First-principles data

1. PtAl7 in C2/m: DFT (r2SCAN) bulk resistivity at room temperature 10.4 μΩ·cm